Simulation summary

Task: estimate the optB88-vdW//r2SCAN+rVV10 result for the reaction C2H5S2* → C2H4 + HS* + S* at a full inhibitor layer of 1,2-ethanedithiol (bound by ethanedithiol → C2H5S2* + ½ H2; 3.4 per nm²) on TiN (100), bare (1.78 nm² periodic slab model) (remark: r2SCAN+rVV10 missed its lab check on layers' densities and losses; a structure isn't fully relaxed; the reference surface relaxed to a lower form).
Answer: reaction barrier 1.55 eV

Task: estimate the optB88-vdW//r2SCAN+rVV10 result for the reaction F* + HfCp(NMe2)3 → NMe2* + Hf(C5H5)F(NMe2)2 (HfCp(NMe2)3 = (cyclopentadienyl)tris(dimethylamido)hafnium) on amorphous HfO2 with a surface F density of 6.7 nm⁻² (1.19 nm² periodic slab model) (remark: r2SCAN+rVV10 missed its lab check on barriers; one patch of a glass that a learned potential made; the saddle may be that of another motion; the slab has a lower form).
Answer: barrier height measured from the adsorbed state 0.90 eV and transition-state energy relative to the separated reactants -1.31 eV

Q: What does r2SCAN+rVV10 give for the reaction N-H* + MoOCl4 → N-MoOCl3* + HCl on SiO2(101) (α-cristobalite, NH2 coverage 4.9 nm⁻²) (1.63 nm² periodic slab model) (remark: this method missed its lab check on barriers; the slab has a lower form; the surface is metastable, as it has a lower form)?
A: The barrier height measured from the adsorbed state is 0.77 eV and the transition-state energy relative to the separated reactants is -0.50 eV.

Q: What does r2SCAN+rVV10 give for the reaction [C6H5N]H* + Ru(EtCp)2 → [C6H5N]Ru(EtCp)* + EtCpH (Ru(EtCp)2 = bis(ethylcyclopentadienyl)ruthenium) at a full inhibitor layer of aniline (bound by aniline → C6H6N* + ½ H2; 3.3 per nm²) on clean Ru(10-10) surface (0.92 nm² periodic slab model) (remark: not checked against measurements; a spectator ligand has slipped on or left its metal; an unconfirmed saddle; crowded by its periodic images; r2SCAN+rVV10's magnetism here may be an artefact)?
A: The barrier height measured from the adsorbed state is 3.47 eV.

Task: estimate the rev-vdW-DF2//r2SCAN+rVV10 result for the reaction Si-H* + HfCp(NMe2)3 → Si-Hf(NMe2)3* + CpH (HfCp(NMe2)3 = (cyclopentadienyl)tris(dimethylamido)hafnium) on Si(110), with one H on each top Si atom (1.25 nm² cell) (remark: r2SCAN+rVV10 missed its lab check on barriers).
Answer: barrier height measured from the adsorbed state 2.16 eV and transition-state energy relative to the separated reactants 1.57 eV

Q: What does r2SCAN+rVV10 give for the reaction O-H* + Ru(C6H6)(chd) → O-Ru(C6H6)(chd·H)* (Ru(C6H6)(chd) = (benzene)(1,3-cyclohexadiene)ruthenium) on β-Si3N4(0001) with 6.0 OH and 6.0 NH per nm² (1.50 nm² cell) (remark: this method missed its lab check on barriers; a lower path may exist; the saddle may be that of another motion; the slab has a lower form)?
A: The barrier height measured from the adsorbed state is 0.81 eV and the transition-state energy relative to the separated reactants is 0.03 eV.

Task: estimate the rev-vdW-DF2//r2SCAN+rVV10 result for the reaction CH3S* + H2 → MeSH + H* at a full inhibitor layer of methanethiol (bound by MeSH → CH3S* + ½ H2; 8.1 per nm²) on clean W(110) surface (1.48 nm² periodic slab model) (remark: r2SCAN+rVV10 missed its lab check on layers' densities and losses; a higher saddle may lie on the way).
Answer: barrier height measured from the adsorbed state 1.33 eV and transition-state energy relative to the separated reactants 1.27 eV